NF3 adsorbate on a bare β-Si3N4(0001) slab, associative (non-dissociative) adsorption at 0.67 nm⁻² by r2SCAN+rVV10 (remark: the surface is metastable, as it has a lower form; at best metastable, as a reacted form is lower in r2SCAN+rVV10) => minimum N-Si distance between adsorbate N and surface Si 2.16 Å, largest change in d(F–N) from the free to the adsorbed molecule -0.038 Å
F-covered Si0.5Ge0.5(100) surface (2×1, 1 F on each dimer atom), etch step (*Si)GeF3 + *Ge-F → *Si + *Ge + GeF4(g) (GeF4 leaving, with a neighbour's F; once the site has reacted with 2 F2), at the Ge that starts bonded to F at 1.70, F at 1.76, F at 1.76, F at 2.27 and Si at 2.37 Å, whose 2.37 Å bond breaks, 1.22 nm² cell by RPBE//r2SCAN+rVV10 (remark: r2SCAN+rVV10 missed its lab check on barriers; a higher saddle may lie on the way; one random arrangement of the alloy; the saddle covers only a later part of the step) => activation energy 1.13 eV, effective activation energy Ea,eff (largest rise from any state to any subsequent state, desorption included) 1.13 eV
a-In-Zn-O (cation ratio In:Zn = 2:1), O atom (neighbours Zn at 2.13 Å (which has 4 O), In at 2.16 Å (6 O), In at 2.16 Å (5 O), In at 2.24 Å (6 O); 1.73 Å from the defect) at an O vacancy (charge +2; the missing O was bonded to 3 In and 1 Zn; nearest metals Zn at 2.0 Å, In at 2.4 Å, In at 2.5 Å, In at 2.6 Å and In at 3.3 Å) by HSE06 ΔSCF on r2SCAN geometries (remark: not checked against measurements; a learned potential made the glass; without the cell's charged background, about 0.2 eV higher per unit of positive charge) => O 1s chemical shift in binding energy, referenced to the average of all O sites in the defect-free film 0.52 eV
hydroxylated monoclinic HfO2(-111) with 2.3 singly coordinated (terminal) OH, 2.3 bridging OH and 2.3 H2O per nm², reaction O-H* + GaMe3 → O-GaMe2* + CH4 (first ligand exchange), A = 1.31 nm² per surface cell by HSE06-D3(BJ)//r2SCAN+rVV10 (remark: r2SCAN+rVV10 missed its lab check on barriers; other bonds change too) => energy barrier measured from the adsorbed state 0.73 eV, Ea,overall incl. desorption (largest energy increase from any state to a later one) 0.73 eV
gaseous PH(NEt2)2⁺, doublet, cation of: bis(diethylamino)phosphine by ωB97X-D3(BJ) => zero-point energy 7.941 eV
amorphous In2O3, O atom (bonded to 3 In; 3.13 Å from the defect) at interstitial H (charge +1; as a hydroxyl; nearest metals In at 2.4 Å, In at 2.6 Å, In at 2.7 Å, In at 2.9 Å and In at 3.0 Å) by LAK on r2SCAN geometries (remark: such values missed their lab check; a learned potential made the glass) => C_Q(¹⁷O) 4.13 MHz
uncovered (111) face of copper, C atom (bonded to 2 H and 2 C; one of 2 alike) of intact adsorbed 3-hexyne, at a coverage of 0.67/nm² by PBEsol ΔSCF on r2SCAN+rVV10 geometries (remark: not checked against measurements) => core-level C 1s binding-energy shift (relative to C bonded to 2 H and 2 C in gaseous hexyne, after adding the adsorbate-free surface's work function) -1.72 eV
H at an interstitial site in amorphous In-Mg oxide (In:Mg = 5:1 at. ratio), mean value over samples by HSE06 (relaxed in HSE06) (remark: a learned potential made the glass; not checked against measurements; the RPA puts such levels lower in energy) => depth of the (+1/-1) level below the conduction band edge with each charge state at its most stable site and only the hydride counted at -1 -1.24 eV
amorphous Zn2SiO4, reaction Zn-O + H2 → Zn-H + H-O of one molecule with one Zn-O bond, at one 2.01 Å bond picked for a low product, with the attacked Zn bonded to 5 O, and the leaving O to 1 Si and 2 Zn at angles of 95° and 140° to the bond by r2SCAN+rVV10 (remark: barely checked against measurements; a learned potential made the glass; other bonds change too; probably about 0.2 eV too low, to judge by coupled cluster on molecules; the search is unsure in glasses with a metal; reducing the cations instead may be far more favourable) => barrier height ΔE‡ relative to the infinitely separated molecule and glass 1.02 eV, activation energy Ea from the lowest-energy pre-reaction state at the bond 1.15 eV
W (Im-3m, No. 229), kink in the [1-11]-oriented step on the (110) surface, vicinal model: unreconstructed (13 11 -4), interkink distance = 9.1 Å, terrace width = 9.3 Å, W site average for coordination 12 within 3.28 Å by DFT (PBEsol) => z − z_bulk (z along the outward normal of the vicinal surface) 0.04 Å, mean bond strain with respect to the bulk crystal -0.4 %, occupied d-band center relative to the Fermi level -2.67 eV
adsorbate-free In0.5Ga0.5As(110), recoil ejection of In from the surface, In atom held by 3 In-As bonds to the surface, 0.71 Å below the outermost atom, recoil direction 25° from the outward normal with random open azimuth, 1.46 nm² cell, 0 K by r2SCAN molecular dynamics (remark: not checked against measurements; a weaker kick sends it skimming sideways, and might free it in the end) => energy threshold for recoil-induced ejection (E_thr) 6.14 eV, threshold recoil energy normalized to the frozen-atom removal energy 1.15
O3 on H-terminated Ge(111), all top-layer Ge dangling bonds capped by H, associative (non-dissociative) adsorption at 0.80 nm⁻² by rev-vdW-DF2//r2SCAN+rVV10 (remark: not checked against measurements; at best metastable, as a reacted form is lower in r2SCAN+rVV10) => E_slab+ads − E_slab − E_ads,free -0.77 eV